Simulation summary

| compound | symmetry | system | theory | remark | depth of empty surface states below the conduction band minimum [eV] | azimuthally averaged tensile surface stress [N/m] |
|---|---|---|---|---|---|---|
| cobaltous hydroxide (Co(OH)₂) | C2/m, No. 12 | (110) surface, OH-terminated, with Co beneath | r2SCAN+U+rVV10 | - | 0.32 | 1.2 |
| BeTe | F-43m | (110) surface, ending in BeTe over BeTe | r2SCAN | - | 0.37 | 0.3 |
| (0001) Li3 Mn1 N3 Sr1 surface | R3̄, No. 148 | terminated by 3 Li, with 3 N beneath | r2SCAN | - | 0.27 | 1.5 |
| (123) Fe3 S4 Tl2 surface | Ibam, No. 72 | terminated by 2 Fe, with Fe beneath | r2SCAN | - | 0.20 | 0.1 |
| magnesium germanium diarsenide (MgGeAs₂) | I4̄2d, No. 122 | (101) surface, terminated by a half layer of As, with Mg beneath | r2SCAN | - | 0.36 | 2.2 |
| (101̄1) Dy1 O1 P1 Zn1 surface | R3̄m, No. 166 | Zn-terminated, with P and O beneath | r2SCAN | 4f levels left out | 1.05 | 0.3 |
| Cu2V2O7 | P-1 | (001) surface, ending in half a plane of Cu over O, 2 O and V | r2SCAN | - | 0.43 | -0.9 |
| (103) As2 O1 Sr4 surface | I4/mmm, No. 139 | terminated by a half layer of Sr, with As beneath | r2SCAN+rVV10 | - | 0.71 | 0.1 |
| CuAlSeS | Cc | (010) surface, ending in AlSeS over Cu | r2SCAN | - | 0.17 | 0.5 |
| (101) Be1 Sb2 Si1 surface | I4̄2d, No. 122 | terminated by a half layer of Sb, with Be beneath | r2SCAN+rVV10 | - | 0.26 | 2.4 |
| (112̄0) wurtzite gallium mononitride surface | P6₃mc, No. 186 | GaN-terminated, with GaN beneath | r2SCAN | - | 0.12 | -0.8 |
| sodium tetrahydroxyzincate (Na₂Zn(OH)₄) | P2₁/c, No. 14 | (010) surface, H-terminated, with Na, H (out of OH₂), O, OH (out of OH₂) and OH beneath | r2SCAN | - | 0.14 | 0.4 |